Calculations on the reaction O-[C3H9Si]* + AlEt3 → O-AlEt2* + [C3H9Si]Et (AlEt3 = triethylaluminium) at a full inhibitor layer of (dimethylamino)trimethylsilane (bound by SiMe3(NMe2) + H* → SiC3H9* + C2H7N; 2.8 per nm²) on amorphous SiO2 with 4.1 OH per nm² (1.45 nm² cell, gas at 10 Pa) with transition-state theory on r²SCAN+rVV10 (remark: not checked against measurements; one patch of a glass that a learned potential made; the slab has a lower form; with estimated vibrations) yield a log10 of the prefactor of the reaction from the adsorbed state in s⁻¹ (250 °C) of 9.9 and a log10 of the rate constant of the reaction from the adsorbed state in s⁻¹ (250 °C) of -8.0.